r2SCAN+D3(BJ) predicts that TaVCSe$_{2}$ in P3m1 has a formation energy per atom of -0.83 eV/atom.
hybrid DFT (HSE06) predicts that ordered Mg$_{0.2}$Zn$_{0.8}$Se$_{0.4}$Te$_{0.6}$ in R3m has a crystallographic density D$_{x}$ of 5.015 g/cm³, an average distance from each atom to its closest neighbor of 2.558 Å, an a of 4.263 Å, a unit-cell parameter c of 52.16 Å and a mean bond length between the Mg site and its 4 nearest neighbours of 2.642 Å.
GFN1-xTB (tight binding) gives ordered InP$_{0.25}$As$_{0.75}$ in Pm a volume of 27.6 Å^3/atom.
AM05 gives PdGe in R$\bar{3}$m an average DOS within approximately ±0.2 eV of the Fermi level of 0.406 states/eV per atom and a mean Fermi speed of 8.796 10⁵ m/s.
HLE17 gives InGaAl4As6 in P3m1 a hole effective mass m$_{h}$* harmonically averaged over directions of 0.294 m_e.
DFT (PBEsol) predicts that CaZrIr$_{2}$Al in I$\bar{4}$m2 has a C33 of 222.9 GPa, a C44 of 27.54 GPa, a free-carrier plasma energy averaged over all directions of 3.484 eV, an intraband plasma energy for polarisation parallel to the basal plane of 3.298 eV, an intraband plasma frequency ω$_{p}$ (E ∥ c) of 3.828 eV and an orientation-averaged ρλ product of 17.99 10⁻¹⁶ Ω m².
SevenNet-0 (machine-learned potential) predicts that RbAuICl in R3m (remark: without LO-TO splitting) has a top zone-centre optical mode of 299 1/cm.
hybrid DFT (HSE06) gives YScCu$_{2}$O$_{2}$Te$_{2}$ in P4mm a volume of 17.8 Å^3/atom.
Stillinger-Weber (force field) gives Zn$_{3}$SeTe$_{2}$ in P6$_{3}$mc (remark: without LO-TO splitting) a top zone-centre optical mode of 310 1/cm.
DFT (r2SCAN) predicts that Pb6S3SeTe2 in C2/m (+1.8% shear strain between [010] and [100]) has a total energy per atom referenced to zero strain of 1.471 meV atom⁻¹ and a τ of 0.882 GPa.
rVV10 predicts that NbPt$_{3}$S$_{6}$Se$_{2}$ in P3m1 has an average DOS within approximately ±0.4 eV of the Fermi level of 0.281 states/eV per atom.
hybrid DFT (HSE06) predicts that KAg$_{2}$PO$_{3}$S in Cm (in the KNa$_{2}$PO$_{3}$S lattice) has a calculated lowest direct bandgap of 3.590 eV.